Calculated properties

Task: estimate the rev-vdW-DF2 result for tetragonal Nb2Pd (No. 129).
Answer: mean density of states in a window of roughly ±0.2 eV centred on EF 0.848 states/eV per atom

Q: What does EAM (force field) give for trigonal Ta2Mo (No. 164)?
A: The single-crystal elastic constant C44 is 72.15 GPa, the νH is 0.330, the isotropic aggregate VP is 4.608 km s⁻¹, the polycrystalline transverse sound velocity is 2.320 km s⁻¹ and the θD^el is 300.5 K.

Q: What does DFT-PBEsol give for CsCu2F3 (Immm) (remark: doubtful: the gap is so narrow that the bands may be crossed or inverted)?
A: The calculated direct band gap is 0.518 eV.

Task: estimate the PBEsol+SOC result for trigonal LiSrCuF6 (No. 149) (+2.25% [1-100] uniaxial strain).
Answer: largest local spin magnetic moment μ_spin 1.084 Bohr magnetons and maximum magnitude of the site-projected orbital moment 0.094 Bohr magnetons

Task: estimate the CHGNet 0.3.0 (machine-learned potential) result for TiMoGe2Si2 (Amm2) (+2% uniaxial strain along [001], other dimensions held).
Answer: strain-induced change in total energy 3.098 meV per atom and uniaxial stress σ (positive in tension) 2.829 GPa

Task: estimate the optB88-vdW result for orthorhombic Ta2NbN3 (No. 46).
Answer: calculated bandgap 0.00 eV

Q: What does MACE-MPA-0 (machine-learned potential) give for triclinic Ga2Sb2TeS3Se2 (No. 1)?
A: The min. optical phonon freq. at Γ (imag. as negative) is 34.45 cm-1.

Task: estimate the DFT-PBEsol result for Ag3CeBi2 (P-3m1).
Answer: ΔHf -0.18 eV atom⁻¹

Q: What does HISS+SOC give for Ta3P5 (Cmcm) (+3% biaxial strain in the (010) plane)?
A: The calculated bandgap is 0.00 eV.

Q: What does PET-OMat-S (machine-learned potential) give for orthorhombic Sc4AsSe3 (No. 65) ((001)-plane biaxial strain: +2%)?
A: The volume is 21.2 Å³/atom.

Task: estimate the DFT-r2SCAN result for Ta3NbPd4 (I4/mmm).
Answer: ΔHf -0.29 eV atom⁻¹

Q: What does r²SCAN+rVV10 give for orthorhombic Fe2BiSbO8 (No. 71) (+2.4% [100] uniaxial strain)?
A: The volume is 11.5 Å³/atom.